Simulation summary

r²SCAN+D3(BJ) gives W2Ta3 (space group No. 69) (-1% uniaxial strain along [100]) a mean density of states in a window of roughly ±0.2 eV centred on EF of 0.830 states/eV per atom.
r²SCAN predicts that MgLa6Al (space group P4/mmm) has a mean density of states in a window of roughly ±0.2 eV centred on EF of 1.259 states/eV per atom.
revPBE predicts that SbVSe4 (space group No. 156) has a mean density of states in a window of roughly ±0.2 eV centred on EF of 0.576 states/eV per atom, a DOS spin polarization near EF of 41.34 % and a largest atomic spin magnetic moment of 1.256 μ_B.
GGA-PBEsol gives rock-salt zirconium monophosphide a mean density of states in a window of roughly ±0.2 eV centred on EF of 0.457 states/eV per atom, a mean carrier speed at the Fermi energy of 7.857 10⁵ m/s, a shear modulus (VRH average) of 85.02 GPa, a VRH Young's modulus of 214.0 GPa, a single-crystal elastic constant C11 of 376.4 GPa and a single-crystal elastic constant C12 of 33.44 GPa.
LDA predicts that NbTi (space group No. 221) has a mean density of states in a window of roughly ±0.2 eV centred on EF of 1.826 states/eV per atom and a mean carrier speed at the Fermi energy of 4.063 10⁵ m/s.
r²SCAN gives AsTe (space group Fm-3m) (+0.5% biaxial strain in the (111) plane) (remark: doubtful) a mean density of states in a window of roughly ±0.2 eV centred on EF of 0.495 states/eV per atom and a mean carrier speed at the Fermi energy of 15.32 10⁵ m/s.
BLYP predicts that Ru2Ge (space group No. 194) (at 4.5 GPa) has a mean density of states in a window of roughly ±0.2 eV centred on EF of 1.385 states/eV per atom, a DOS spin polarization near EF of -33.41 % and a largest atomic spin magnetic moment of 0.566 μ_B.
r²SCAN gives TaVH (space group No. 8) (-3% biaxial strain in the (001) plane) a mean density of states in a window of roughly ±0.2 eV centred on EF of 0.556 states/eV per atom and a mean carrier speed at the Fermi energy of 4.745 10⁵ m/s.